Computed values

surface reaction MoF3_ads → MoF2_ads + F_ads on single-crystal Mo(321) by rev-vdW-DF2 -> length of the breaking Mo-F bond in the transition state 2.86 angstrom, transition-state imaginary-mode wavenumber with immobile slab atoms, sign dropped 86 1/cm, total net Bader charge of the adsorbed species in the TS geometry -1.35 e, ZPE correction to the forward barrier -0.02 eV